crystal & space group & system & theory & remark & result \\
\hline
adsorbate-free monoclinic ZrO$_2$(-111) surface & - & ordered monolayer of the carboxylic acid C9H18O2 (R-COOH → RCOO* + H*, R = octyl, H* on a surface anion), Γ = 2.25 molecules nm⁻², 1/cell & rev-vdW-DF2 & not checked against measurements & reaction energy per molecule relative to the uncoated surface and gas-phase molecules (negative = favorable) -2.96 eV; area-normalized reaction energy with respect to the uncoated substrate and the vapor (negative values favorable) -6.7 eV/nm² \\
a shorted capacitor of polar (Pca21) HfO2 (001) between Si-ended CoSi2(001) electrodes & - & 8 cation planes thick, fluorite-type CoSi2 strained to fit the film, abrupt single-domain model, polarization counted from cubic fluorite & r2SCAN+rVV10 & this method missed its lab check; the electrode is strained by up to 5.6%; includes any change in the interface's bonding & ΔΦ$_B$ for electrons (P away from electrode − P toward electrode) 0.10 eV; Φ$_n$(P away from electrode) − Φ$_n$(P toward electrode), scaled to a thick film 0.10 eV; effective screening length of the metal–ferroelectric interface 0.008 Å \\
monoclinic hafnia & #14 & N-on-O substitution, 3-fold Hf-coordinated O site, mean distance 2.08 Å, total magnetic moment 1 μB for q = +4 and 0 μB for q = +3, metastable configuration for q = +3 & DD-r2SCAN & it has rearranged away from the named sites; one charge is never the lowest (negative U); the host also self-traps holes; such barriers missed their lab check, and real ones can be far lower & classical barrier for hole capture at charge state +3 (configuration-coordinate diagram) 0.01 eV; E$_b$ (Marcus), hole capture, q = +3 0.01 eV \\
N_O near the a-Al$_2$O$_3$/a-InGaZnO$_4$ interface & - & d$_{int}$ = 2.5 Å (in a-InGaZnO$_4$, from interface #1) & TASK & one site in one model; a metastable level in HSE06; the glass itself may hold the carrier; includes a wider rearrangement of the stack; the same calculation in HSE06 missed its lab check & Fermi level above the amorphous InGaZnO$_4$ VBM at which charge states +1 and 0 have equal formation energy 0.64 eV \\
CH$_3$ on (131)-oriented C54 TiSi$_2$ with a mixed Si/Ti terminating layer (crystal axes chosen so that a < b < c) & - & - & detailed balance with unit sticking on rev-vdW-DF2 & this method missed its lab check on binding energies & log10(k$_{des}$/s⁻¹) at 200 °C -7.0; log10(k$_{des}$/s⁻¹) at 300 °C -2.9; log10(k$_{des}$/s⁻¹) at 400 °C -0.1 \\
Al$_3$Li & #221 & random substitution of lithium by aluminum, 23% of Li sites, equivalent to 5.8 per 100 total lattice sites, no thermal vibrations, isotropic average & PBEsol + Kubo-Greenwood & not checked against measurements & residual (zero-temperature) resistivity 8.2 μΩ cm; concentration-normalised residual resistivity of the defects 1.4 μΩ cm per % of sites \\
amorphous In2O3 & - & In atom (neighbours O at 2.07, 2.09, 2.17, 2.18 and 2.30 Å; nearest metal In at 3.14 Å; 5.12 Å from the defect) at an O vacancy holding one H (charge 0; as H on metal; the missing O was bonded to 3 In; nearest metals In at 1.6 Å, In at 2.1 Å, In at 2.4 Å, In at 3.1 Å and In at 3.8 Å) & HSE06 on r2SCAN geometries & a learned potential made the glass; this form is never the stable one in HSE06 & atomic s spin population ρ$_s$ in the PAW sphere 0.004 electrons; p-orbital spin population in the atom's PAW sphere 0.002 electrons; d-orbital spin population in the atom's PAW sphere 0.001 electrons \\
amorphous-phase InGaZnO$_4$ & - & O atom (bonded to 1 In and 2 Ga; 3.55 Å from the defect) at interstitial H (charge -1; as H on metal; nearest metals Zn at 1.6 Å, Zn at 1.7 Å, Ga at 2.5 Å, Ga at 2.8 Å and In at 3.5 Å) & DFT (r2SCAN) & such values missed their lab check; a learned potential made the glass; usually not the lowest form at this charge; includes a lasting rearrangement of the glass & ¹⁷O quadrupole coupling constant (C_Q) 5.41 MHz; electric-field-gradient (EFG) asymmetry η 0.27 \\
reaction Ru(Me-amd)(CO)* → Ru(CO)* + Me-amd* on Ru(10-15) & - & Me-amd: N,N'-dimethylacetamidinate & optB88-vdW//rev-vdW-DF2 & the same calculation in rev-vdW-DF2 missed its lab check & E$_a$ from the adsorbed reactant 0.57 eV \\
alpha-quartz SiO2 & P3221 & As on Si's site next to a vacancy of O, net spin 1 μB at charge +2 and 0 μB at charge +1, in a metastable form at charge +2 & DFT (r2SCAN) & one charge would lose its carrier to a band; from an extrapolated curve; such barriers missed their lab check, and real ones can be far lower & classical barrier for hole capture at charge state +1 (configuration-coordinate diagram) 0.49 eV; E$_b$ (Marcus), hole capture, q = +1 0.50 eV \\
gas-phase dissociative ionization e⁻ + SiH(NMe2)3 → Si(NMe2)3⁺ + H + 2 e⁻ & - & - & r2SCAN-D4//ωB97X-D3(BJ) & not checked against measurements & E$_{th}$ (thermochemical, 0 K) 8.77 eV \\
CH$_3$C(CH$_2$)(CH$_3$)N on tetragonal MoSi$_2$(112) with Si termination & - & - & rev-vdW-DF2 & the surface itself rearranges & minimum bond length from adsorbed-species carbon to surface silicon 1.95 Å; minimum bond length from adsorbed-species nitrogen to surface silicon 1.83 Å; minimum bond length from adsorbed-species nitrogen to surface molybdenum 2.23 Å; longest C-C bond length in the adsorbate 1.55 Å; intramolecular C–N bond length of the adsorbed species 1.54 Å \\
hexagonal lanthana & - & H interstitial, S = 1/2 center, net charge 0, point symmetry ~D3d & DD-PBE0 on HSE06 geometries & this charge is never the stable one & N↑ − N↓ summed over all H atoms 0.65 electrons; N↑ − N↓ summed over all La atoms 0.00 electrons; N↑ − N↓ summed over all O atoms 0.35 electrons \\
aqueous conversion of [Cu(C2H3O2)(OH)(H2O)3] (square pyramidal, doublet, ligand bound by 1 carboxyl O) to [Cu(C2H3O2)(OH)(H2O)2] (square pyramidal, doublet, ligand bound by 2 carboxyl O) & - & balanced by liquid water; ligand, in any protonation state: acetate & LC-ωPBE-D3(BJ)/SMD//B3LYP-D4 with no outer waters & not checked against measurements & standard Gibbs energy change at 25 °C -0.7 kJ mol⁻¹ \\
PZT 50/50 (Pb$_2$ZrTiO$_6$) & #160 & Al interstitial & DD-RSH-CAM & a lower state may be missing; this method missed its lab check & charge-state transition level (+2/+3) referenced to the VBM 3.28 eV; charge-state transition level (+2/+3) under the CBM 1.10 eV \\
polar orthorhombic (Pca21) ZrO$_2$ with Al on 3.12% of the cation sites and F on 1.56% of the anion sites & - & zero stress, one Zr$_{31}$AlO$_{63}$F special quasirandom structure (SQS) & hybrid DFT (HSE06) & not checked against measurements & calculated bandgap (counting any defect levels) 5.6 eV \\